Simulation summary

| crystal | case | theory | remark | change in the electrostatic potential step (top vacuum minus bottom vacuum) [mV] | switchable 2D sheet polarization (half the size of the change in dipole per area normal to the plane) [pC/m] |
|---|---|---|---|---|---|
| antiparallel bilayer of H-WTe2 on HfS2 sliding from AbC AcA to AbC BaB stacking | anion positions in capital letters, lowest plane first, strained to remove the lattice mismatch | HSE06-D3(BJ) on r2SCAN+rVV10 geometries | not checked against measurements; rough, as the gap is nearly or fully closed | -50.0 | 0.221 |
| PtSe2-supported SnSSe layer (S-Sn-Se bottom to top) under the AbC AcB → AbC BaC sliding transition | anion positions in capital letters, lowest plane first, strained to remove the lattice mismatch | optB86b-vdW | not checked against measurements; rough, as the gap is nearly or fully closed | -241.6 | 1.070 |
| parallel MoSi2N4 bilayer sliding from AbBcBbA BcCaCcB to AbBcBbA CaAbAaC stacking | P = 1 GPa along the layer normal, ABC notation starting at the bottom, uppercase for anion sites | HSE06-D3(BJ) on r2SCAN+rVV10 geometries | not checked against measurements | -309.7 | 1.371 |
| antiparallel MgBr2/SnSe2 heterobilayer (MgBr2 on top) sliding from AbC AcB to AbC BaC stacking | anion positions in capital letters, lowest plane first, strained to remove the lattice mismatch | HSE06-D3(BJ) on r2SCAN+rVV10 geometries | not checked against measurements | -2.2 | 0.010 |
| a bilayer of PtSSe (S-Pt-Se from the bottom) on ZrS2 sliding from AbC AbC to AbC BcA stacking | sites lettered from the bottom, anions in capitals, strained to a common lattice | HSE06-D3(BJ) on r2SCAN+rVV10 geometries | not checked against measurements | 90.5 | 0.401 |
| bilayer of GaSe-type GaInSe2 (Se-In-Ga-Se from the bottom) on GaSe-type GaInSe2 (Se-Ga-In-Se from the bottom) sliding from AbbA BccB to AbbA CaaC stacking | stacking sequence read from the bottom up, capital letters denote anions | HSE06-D3(BJ) on r2SCAN+rVV10 geometries | not checked against measurements | 10.8 | 0.048 |
| bilayer of MoSiGeN4 (N-Si-N-Mo-N-Ge-N from the bottom) on WSi2N4 sliding from AbBcBbA BaAcAaB to AbBcBbA CbBaBbC stacking | anion positions in capital letters, lowest plane first, strained to remove the lattice mismatch | HSE06-D3(BJ) on r2SCAN+rVV10 geometries | not checked against measurements | -0.9 | 0.004 |
| a bilayer of GaSe-type GaInTe2 (Te-Ga-In-Te from the bottom) sliding from AbbA BaaB to AbbA CbbC stacking | sites lettered from the bottom, anions in capitals | HSE06-D3(BJ) on r2SCAN+rVV10 geometries | not checked against measurements | -14.3 | 0.063 |
| bilayer of GaSe-type GaInS2 (S-In-Ga-S from the bottom) on SnS2 sliding from AbC AbbA to AbC BccB stacking | anion positions in capital letters, lowest plane first, strained to remove the lattice mismatch | HSE06-D3(BJ) on r2SCAN+rVV10 geometries | not checked against measurements | -2.0 | 0.009 |
| bilayer of α-In2Se3-type Ga2Te3 (fourfold side down) sliding from AbBcA BaAcB to AbBcA CbBaC stacking | stacking sequence read from the bottom up, capital letters denote anions | optB86b-vdW | not checked against measurements; rough, as the gap is nearly or fully closed; a layer's own planes slip at some shifts, so it may keep its form only by symmetry | -9.6 | 0.042 |
| a bilayer of WSSe (S-W-Se from the bottom) on WSSe (Se-W-S from the bottom) sliding from AbA BcB to AbA CaC stacking | at +4% biaxial strain, sites lettered from the bottom, anions in capitals | HSE06-D3(BJ) on r2SCAN+rVV10 geometries | not checked against measurements | 134.3 | 0.595 |
| ZrSe2-supported SnSSe layer (S-Sn-Se bottom to top) under the AbC AbC → AbC BcA sliding transition | anion positions in capital letters, lowest plane first, strained to remove the lattice mismatch | optB86b-vdW | not checked against measurements; rough, as the gap is nearly or fully closed | -8.3 | 0.037 |